## cubic RuTi (Pm-3m), Na dissolved, element-rich limits at μ_i = μ_i(pure element) or where a vacancy formation energy reaches zero, other compounds neglected
RPBE on r2SCAN geometries results
remark: the same calculation in r2SCAN missed its lab check; this route is in doubt
equilibrium activation energy Q for diffusion via Ru vacancies in the Ru-rich limit, measured from its lowest-energy site: 8.33 eV
equilibrium activation energy for diffusion by the Ru vacancy mechanism, relative to its most stable site (Ti-rich limit): 4.72 eV